Computed values

- Ho<sub>4</sub>Sb<sub>3</sub>Te [Pm-3m, #221]: r2SCAN+rVV10 ρ 8.32 g/cm^3, energy above the lowest-energy combination of other phases 6 meV per atom, total density of states (TDOS) at E<sub>F</sub> 0.22 per eV per atom
- Hf<sub>3</sub>GaC [Cmcm, #63]: r2SCAN meta-GGA ρ 12.09 g/cm^3, energy above the lowest-energy combination of other phases -32 meV per atom, E<sub>coh</sub> 6.68 eV per atom, total density of states (TDOS) at E<sub>F</sub> 0.47 per eV per atom
- pyrochlore Y<sub>2</sub>Ti<sub>2</sub>O<sub>7</sub> [Fd-3m, #227]: r2SCAN meta-GGA ρ 4.98 g/cm^3, energy above the lowest-energy combination of other phases 8 meV per atom, E<sub>coh</sub> 7.04 eV per atom; vs lab value: density 5.03 g/cm³ (pyrochlore, directly measured density)
- AgCuZnGeTe<sub>4</sub> [I-4, #82]: r2SCAN meta-GGA ρ 5.91 g/cm^3, energy above the lowest-energy combination of other phases 3 meV per atom, E<sub>coh</sub> 2.88 eV per atom
- Zr<sub>3</sub>NbC<sub>4</sub> [Cmmm, #65]: r2SCAN meta-GGA ρ 6.85 g/cm^3, energy above the lowest-energy combination of other phases 1 meV per atom, E<sub>coh</sub> 7.66 eV per atom, total density of states (TDOS) at E<sub>F</sub> 0.21 per eV per atom
- YMoO<sub>3</sub> [Pnma, #62]: r2SCAN+U ρ 6.25 g/cm^3, energy above the lowest-energy combination of other phases -11 meV per atom
- GdPt<sub>3</sub> [Pm-3m, #221]: r2SCAN meta-GGA ρ 17.64 g/cm^3, energy above the lowest-energy combination of other phases -24 meV per atom, E<sub>coh</sub> 6.27 eV per atom, total density of states (TDOS) at E<sub>F</sub> 0.69 per eV per atom
- GdCu6O8I [Fm-3m]: r2SCAN+U ρ 6.56 g/cm^3, energy above the lowest-energy combination of other phases 44 meV per atom, total density of states (TDOS) at E<sub>F</sub> 0.21 per eV per atom
- AgGaTe2 [I-42d]: r2SCAN meta-GGA ρ 5.85 g/cm^3, energy above the lowest-energy combination of other phases -40 meV per atom, E<sub>coh</sub> 2.90 eV per atom; vs lab value: density 6.05 g/cm³ (chalcopyrite, X-ray), cohesive energy 2.81 eV per atom (heat of atomization)
- HfTi<sub>2</sub>N [C2/m, #12]: r2SCAN meta-GGA ρ 8.07 g/cm^3, energy above the lowest-energy combination of other phases 87 meV per atom, E<sub>coh</sub> 6.16 eV per atom, total density of states (TDOS) at E<sub>F</sub> 0.62 per eV per atom
- Hf<sub>3</sub>PdC [Cmcm, #63]: r2SCAN meta-GGA ρ 12.82 g/cm^3, energy above the lowest-energy combination of other phases -5 meV per atom, E<sub>coh</sub> 6.97 eV per atom, total density of states (TDOS) at E<sub>F</sub> 0.54 per eV per atom
- cesium fluorochromate (CsCrO3F) [Cc]: r2SCAN meta-GGA ρ 3.57 g/cm^3, energy above the lowest-energy combination of other phases -11 meV per atom, E<sub>coh</sub> 4.47 eV per atom
- SrErAl<sub>3</sub>SiO<sub>3</sub>N<sub>4</sub> [P6<sub>3</sub>mc, #186]: r2SCANh ρ 4.92 g/cm^3, energy above the lowest-energy combination of other phases 47 meV per atom
- Cu<sub>2</sub>MgSiSeS<sub>3</sub> [Pmn2<sub>1</sub>, #31]: r2SCAN+rVV10 ρ 3.83 g/cm^3, energy above the lowest-energy combination of other phases 19 meV per atom, E<sub>coh</sub> 4.14 eV per atom
- LiFeCr4O8 [F-43m]: r2SCAN+U ρ 4.65 g/cm^3, energy above the lowest-energy combination of other phases -13 meV per atom
- Cr<sub>8</sub>O<sub>21</sub> [P-1, #2]: r2SCAN meta-GGA ρ 3.09 g/cm^3, energy above the lowest-energy combination of other phases 25 meV per atom, E<sub>coh</sub> 4.84 eV per atom
- CsNbSBr4 [C2]: r2SCAN meta-GGA ρ 3.95 g/cm^3, energy above the lowest-energy combination of other phases 15 meV per atom, E<sub>coh</sub> 3.56 eV per atom
- SnGeS<sub>3</sub> [P2<sub>1</sub>/c, #14]: r2SCAN+rVV10 ρ 3.90 g/cm^3, energy above the lowest-energy combination of other phases -5 meV per atom, E<sub>coh</sub> 3.80 eV per atom; vs lab value: density 3.879 g/cm³ (monoclinic, calculated from X-ray cell)
- SrMgIn<sub>3</sub> [I-4m2, #119]: r2SCAN meta-GGA ρ 5.42 g/cm^3, energy above the lowest-energy combination of other phases -17 meV per atom, E<sub>coh</sub> 2.58 eV per atom, total density of states (TDOS) at E<sub>F</sub> 0.23 per eV per atom
- La<sub>6</sub>Pd<sub>13</sub>Zn<sub>4</sub> [Im-3m, #229]: r2SCAN meta-GGA ρ 8.98 g/cm^3, energy above the lowest-energy combination of other phases -23 meV per atom, E<sub>coh</sub> 4.42 eV per atom, total density of states (TDOS) at E<sub>F</sub> 0.39 per eV per atom
- ordered AsTe<sub>0.5</sub>Se<sub>2.5</sub> [Cmcm, #63]: r2SCAN+D4 ρ 4.87 g/cm^3, energy above the lowest-energy combination of other phases 139 meV per atom
- SrNi<sub>2</sub>P<sub>2</sub> [Immm, #71]: r2SCAN meta-GGA ρ 5.43 g/cm^3, energy above the lowest-energy combination of other phases 8 meV per atom, E<sub>coh</sub> 4.43 eV per atom, total density of states (TDOS) at E<sub>F</sub> 0.55 per eV per atom
- Mg3Te2Se [Cc]: r2SCAN+rVV10 ρ 3.67 g/cm^3, energy above the lowest-energy combination of other phases 17 meV per atom, E<sub>coh</sub> 3.34 eV per atom
- Ag<sub>2</sub>HgO<sub>2</sub> [P4<sub>3</sub>2<sub>1</sub>2, #96]: r2SCAN meta-GGA ρ 9.19 g/cm^3, energy above the lowest-energy combination of other phases -19 meV per atom, E<sub>coh</sub> 2.65 eV per atom